compound  system  functional  remark  C 1s core-level binding energy (CLBE, from the surface's pre-adsorption vacuum level, aligned to one measured peak) [eV]
non-crystalline SiO2 carrying 4.1 OH per nm² of surface  C atom (in C2H5Ga; bonded to 2 H, C and Ga) of the adsorbed product of the step O-H* + O-GaEt2* → (O)2GaEt* + C2H6 (earlier: GaEt3 binds at O-H and loses Et as C2H6), at a coverage of 0.69/nm²  r2SCAN ΔSCF on r2SCAN+rVV10 geometries  its lab check passed, but had no case like this; one small patch, and a learned potential made the glass; the surface is metastable, as it has a lower form; the product may have lower forms  290.50